Calculated properties

indium phosphide, O_P-N_P pair, q = 0, S = 1/2, approximate Cs symmetry; PBEsol on HSE06 geometries; spin population summed over all In atoms: 0.46 electrons; spin population summed over all N atoms: 0.08 electrons; spin population summed over all O atoms: 0.07 electrons; spin population summed over all P atoms: 0.38 electrons
bixbyite indium oxide (space group Ia-3), Zn_In-N_O pair, charge state +2, S = 1, In site with 6 O neighbors at 2.19 Å on average, approximate C1 symmetry; HSE; spin population summed over all In atoms: 0.05 electrons; spin population summed over all N atoms: 1.22 electrons; spin population summed over all O atoms: 0.71 electrons; spin population summed over all Zn atoms: 0.03 electrons
wurtzite ZnO (space group P63mc), In on Zn's site next to N on O's site, charge +1, spin 1/2, about C1 symmetry; r2SCAN on HSE06 geometries; spin population summed over all In atoms: 0.00 electrons; spin population summed over all N atoms: 0.59 electrons; spin population summed over all O atoms: 0.28 electrons; spin population summed over all Zn atoms: 0.14 electrons
cassiterite (tin dioxide), In_Sn-In_Sn pair, q = -1, S = 1/2, approximate Cs symmetry; DD-PBE0 on HSE06 geometries; spin population summed over all In atoms: -0.01 electrons; spin population summed over all O atoms: 1.02 electrons; spin population summed over all Sn atoms: -0.01 electrons
monoclinic zirconia, In_Zr, 0 charge state, S = 1/2, symmetry close to C1; DD-PBE0 on HSE06 geometries (remark: a lower, rearranged state exists); spin population summed over all In atoms: 0.00 electrons; spin population summed over all O atoms: 1.03 electrons; spin population summed over all Zr atoms: -0.03 electrons